Computed values

At the LAK on r2SCAN geometries level, a Ga atom (bonded to 4 O; 3.32 Å from the defect) at an O vacancy holding one H (charge -1; as H on metal; the missing O was bonded to 2 In, 1 Ga and 1 Zn; nearest metals Zn at 1.8 Å, Ga at 2.0 Å, In at 2.2 Å, In at 2.6 Å and In at 3.3 Å) in amorphous In-Ga-Zn oxide (In:Ga:Zn = 3:2:1) (remark: such values missed their lab check; a learned potential made the glass; it may ionize in a larger cell; metals trap two of the electrons, and in HSE06 such forms are almost never as stable as charge +1; includes a lasting rearrangement of the glass; the sign means little, as η is near 1) shows a C_Q (e²qQ/h) of ⁷¹Ga of -15.6 MHz. According to LAK on r2SCAN geometries, a Ga atom (bonded to 5 O at 1.82 to 2.17 Å) in amorphous In-Ga oxide (In:Ga = 1:1) (defect-free, quenched sample 5) (remark: such values missed their lab check; a learned potential made the glass) has a C_Q (e²qQ/h) of ⁷¹Ga of -31.9 MHz. According to DFT (r2SCAN), a Ga atom (bonded to 4 O; 2.33 Å from the defect) at an O vacancy holding one H (charge +1; as H on metal; the missing O was bonded to 2 Ga and 1 Zn; nearest metals Ga at 1.7 Å, Zn at 2.0 Å, Ga at 2.5 Å, Ga at 2.8 Å and Ga at 3.2 Å) in gallium zinc oxide (amorphous, 5 Ga per 1 Zn) (remark: such values missed their lab check; a learned potential made the glass) has a C_Q (e²qQ/h) of ⁷¹Ga of 26.1 MHz and a η (EFG) of 0.76. At the HSE06 on r2SCAN geometries level, a Ga atom (bonded to 4 O; 3.62 Å from the defect) at interstitial H (charge -1; as a hydroxyl; nearest metals Ga at 2.3 Å, Ga at 2.8 Å, Ga at 2.8 Å, Ga at 2.8 Å and Ga at 3.2 Å) in indium gallium oxide (amorphous, 1 In per 5 Ga) (remark: such values missed their lab check; a learned potential made the glass; the structure isn't a minimum in HSE06; metals trap two of the electrons, and in HSE06 such forms are almost never as stable as charge +1; the sign means little, as η is near 1) shows a C_Q (e²qQ/h) of ⁷¹Ga of 26.9 MHz.